* SnGeSi14 (space group P-42m): r2SCAN+rVV10+SOC hole effective mass m$_{h}$* harmonically averaged over directions 0.204 m₀
* InFeSrF$_{7}$ (space group C2/c, #15): PBE+U net magnetization 0.40 μB/atom